Within HSE06, a (01$\bar{1}$8) slab of AsInTeZn [#160] (ZnTe termination above InAs, from the bulk band edges) is found to have an ionization potential (IP) of 5.6 eV. A H vacancy defect in RbH$_{2}$PO$_{2}$ (rubidium hypophosphite) [#62] (Wyckoff position 4c at (-0.02, 0.25, 0.55), chemical potentials set by the host's decomposition phases) was studied in r²SCAN with HSE06 band edges (remark: From another starting structure this defect rearranged the whole cell, so a lower form exists, its energies are upper limits, and its levels may be wrong), where its defect formation energy at mid-gap equals 1.39 eV. An O atom occupying a N lattice site in gamma-silicon nitride was studied in DD-RSH-CAM, where its ε(+/−) − E$_{v}$ equals 4.74 eV and its E$_{c}$ − ε(+/−) equals 0.66 eV. A (0001) slab of Al$_{3}$Ba$_{3}$Ga$_{2}$ [#194] (half a layer of Ba termination above Ga) was studied in r²SCAN, where its displacement of surface barium atoms away from the middle of the slab equals -0.70 angstrom.